{"compound": "HfAuIn", "space_group": "F-43m, no. 216", "method": "PBEsol", "electron effective mass [m_e]": 0.30}
{"compound": "LaYBi2", "space_group": "R-3m, no. 166", "method": "rev-vdW-DF2", "remark": "doubtful: it includes the strain energy of another functional's geometry", "formation energy [eV/atom]": -1.03}